Simulation summary

Within ωB97X-D3(BJ), SiCl₃F + HF → SiCl₂F₂ + HCl (gas-phase protonolysis) is found to have a Si-F distance (new bond in the first product) of 1.58 Å, a Si-F Mayer bond order (new bond in the first product) of 1.19, a Hirshfeld charge on the Si in the first product of 0.50 e, a H-Cl distance (new bond in the second product) of 1.28 Å and a H-Cl Mayer bond order (new bond in the second product) of 0.99. Within B3LYP-D4/C-PCM, the first transition state in the aqueous cleavage of the Si-F bond of Si(SiH3)3-F (a cluster model of silicon after a halogen's etch) by water (2 further explicit waters, in pure water, associative path; at this point: Si-O forms) is found to have a Si-F distance (bond to the leaving group) of 1.722 Å, a magnitude of the imaginary frequency of 59 cm-1, a Si-O distance (forming bond) of 1.901 Å and an angle between the forming bond and the bond to the leaving group of 81 degrees. Within ωB97X-D3(BJ), the saddle point for gas-phase formation of SiHClFSiF₃ from SiF₄ and SiHCl by insertion (singlet PES) is found to have a Si-F distance (breaking bond) of 1.71 Å, a Si-F Mayer bond order (breaking bond) of 0.77, a Si-Si distance (forming bond) of 2.46 Å, a Si-Si Mayer bond order (forming bond) of 0.63, a Si-F distance (forming bond) of 2.05 Å and a Si-F Mayer bond order (forming bond) of 0.36.